Calculated properties

amorphous Ga-Zn-O with Ga:Zn = 1:2, O atom (bonded to 1 Ga and 2 Zn; 3.36 Å from the defect) at an O vacancy holding one H (charge +1; as H on metal; the missing O was bonded to 3 Ga; nearest metals Ga at 1.8 Å, Ga at 1.9 Å, Ga at 2.5 Å, Zn at 3.4 Å and Zn at 3.6 Å) by HSE06 on r²SCAN geometries (remark: such values missed their lab check; a learned potential made the glass; includes a lasting rearrangement of the glass) => ¹⁷O NMR quadrupolar coupling parameter C_Q 5.05 MHz
amorphous In-Zn oxide (In:Zn = 1:2), O atom (bonded to 1 In and 2 Zn; 3.99 Å from the defect) at an O vacancy holding one H (charge +1; as H on metal; the missing O was bonded to 1 In and 3 Zn; nearest metals Zn at 1.7 Å, Zn at 2.0 Å, Zn at 2.3 Å, In at 2.8 Å and In at 3.1 Å) by HSE06 on r²SCAN geometries (remark: such values missed their lab check; a learned potential made the glass; includes a lasting rearrangement of the glass) => ¹⁷O NMR quadrupolar coupling parameter C_Q 4.56 MHz
amorphous In-Ga-O with In:Ga = 2:1, O atom (bonded to 3 In at 2.06 to 2.10 Å), sample 6, generated by quenching, no defect introduced by r²SCAN with semicore states (remark: such values missed their lab check; a learned potential made the glass) => ¹⁷O NMR quadrupolar coupling parameter C_Q 5.06 MHz
a-In–Ga–Zn–O with cation ratio In:Ga:Zn = 3:1:1, O atom (bonded to 3 In; to 3 In and 1 Ga without the defect; 1.97 Å from the defect) at an O vacancy (charge +2; the missing O was bonded to 2 In and 1 Ga; nearest metals Ga at 2.1 Å, In at 2.2 Å, In at 2.3 Å, In at 3.2 Å and Zn at 3.3 Å) by LAK on r²SCAN geometries (remark: such values missed their lab check; a learned potential made the glass; includes a lasting rearrangement of the glass) => ¹⁷O NMR quadrupolar coupling parameter C_Q 4.49 MHz